Computed values

a dielectric-dependent hybrid + spin-orbit coupling run on CaHfO3/Y0.5Bi0.5ScO3 on Y0.5Bi0.5ScO3(001) (remark: this method failed a lab check: barrier for electrons) finished: CBO (second layer relative to the first layer) = -1.13 eV
r²SCAN+rVV10 run on rhombohedral BaTiO₃(112̄0)/zircon-type CaCrO₄(101) junction, coincidence cell 2 finished: work of separation (WoS) = 1.02 J/m2, closest atomic contact across the interface = 2.10 angstrom, dipole potential step across the interface = -0.819 eV
r²SCAN+rVV10 run on orthorhombic VB(010)/trigonal BaMg₂As₂(0001) junction, coincidence cell 2 (remark: this method failed a lab check: work of separation) finished: work of separation (WoS) = 1.99 J/m2
r²SCAN+rVV10 run on hexagonal MoN(101̄0)/cubic Cu₃Au(100) junction finished: work of separation (WoS) = 2.86 J/m2, closest atomic contact across the interface = 1.88 angstrom, work function of the film minus that of the substrate = -0.359 eV
r²SCAN+rVV10 run on cubic GaP(100)/chalcopyrite CaGeN₂(001) junction finished: work of separation (WoS) = 3.15 J/m2, closest atomic contact across the interface = 1.99 angstrom, dipole potential step across the interface = 2.54 eV
r²SCAN+rVV10 run on R-3m As(0001) on Fm-3m Au(111) finished: work of separation (WoS) = 1.04 J/m2, closest atomic contact across the interface = 2.55 angstrom, work function of the film minus that of the substrate = -0.725 eV
r²SCAN+rVV10 with HSE06 band edges run on cubic Ir₃Ge₇(100) contact on tetragonal HgI₂(001) (remark: this method failed a lab check: a barrier's change between two metals on one substrate) finished: electron barrier height = 0.451 eV, hole barrier height = 1.32 eV
r²SCAN+rVV10 run on cubic CoSi₂(110)/cubic SrTiO₃(100) junction, coincidence cell 2 (remark: this method failed a lab check: work of separation) finished: work of separation (WoS) = 1.28 J/m2
r²SCAN+rVV10 with HSE06 band edges run on orthorhombic BaI₂(100)/monoclinic AlGa₃N₄(010) [wurtzite (11-20)] finished: VBO (film relative to the substrate) = 0.0607 eV, CBO (film relative to the substrate) = 0.225 eV
r²SCAN+rVV10 run on orthorhombic InGaN₂(100) [wurtzite (11-20)]/tetragonal CuGaS₂(101) junction finished: work of separation (WoS) = 1.07 J/m2, closest atomic contact across the interface = 1.84 angstrom, dipole potential step across the interface = -0.359 eV
r²SCAN+rVV10 run on tetragonal Sn(101)/fcc Au(100) junction, coincidence cell 3 finished: work of separation (WoS) = 1.83 J/m2, closest atomic contact across the interface = 2.68 angstrom, work function of the film minus that of the substrate = -0.748 eV
r²SCAN+rVV10 with HSE06 band edges run on P6222 TaGe2(0001) on P212121 As2O5(101) (remark: this method failed a lab check: a barrier's change between two metals on one substrate) finished: electron barrier height = 0.295 eV, hole barrier height = 3.49 eV
r²SCAN+rVV10 with HSE06 band edges run on hexagonal BaAgP(101̄0)/orthorhombic GeS(100) finished: VBO (film relative to the substrate) = 1.22 eV, CBO (film relative to the substrate) = 0.263 eV
r²SCAN+rVV10 with HSE06 band edges run on tetragonal CoGa₃(100) contact on orthorhombic BaTiO₃(100) (remark: this method failed a lab check: a barrier's change between two metals on one substrate) finished: electron barrier height = 0.268 eV, hole barrier height = 3.25 eV
r²SCAN+rVV10 with HSE06 band edges run on hexagonal PbI₂(0001) [4H polytype]/cubic InSb(111)A finished: VBO (film relative to the substrate) = -2.48 eV, CBO (film relative to the substrate) = -0.366 eV
r²SCAN+rVV10 run on cubic InAs(110)/monoclinic Cu₂SiSe₃(010) junction finished: work of separation (WoS) = 0.583 J/m2, closest atomic contact across the interface = 2.37 angstrom, dipole potential step across the interface = -0.385 eV